Calculated properties

According to r2SCAN, the Cl_i defect in MnP-type nickel monosilicide [Pnma] (remark: with the framework broken) has a binding energy of one added Cl atom of -4.67 eV.
At the r2SCAN level, lutetium silver antimonide (LuAgSb2) [P4/nmm] shows a bulk modulus of 71 GPa.
According to r²SCAN+rVV10, BiSiTe3 [R-3] has a volume of 33.6 Å³ per atom.
At the r²SCAN+rVV10 level, the (11-1) AgGa3(NO2)4(NO3)16 surface [P1] (remark: perhaps lowered by a distortion) shows a surface energy of 0.23 J/m².
At the r2SCAN level, LiSr2Ge3 [Fmmm] shows a density of 4.43 g/cm³, an energy above competing phases of -2 meV/atom, a cohesive energy of 3.45 eV/atom and a states at Fermi level of 0.18 per eV per atom.
At the a search for surface states (r²SCAN) level, MgB4 [Pnma] (remark: may differ on a face or cut of like energy) shows a computed semilocal surface band gap of 0.11 eV.
According to r2SCAN, erbium rhodium phosphide (ErRhP) [I41md] has a shear modulus of 46 GPa and a Young's modulus of 125 GPa.
At the r2SCAN level, the (112) face of Fe3Co5 intermetallic [Cmmm] shows a surface energy of 2.77 J/m².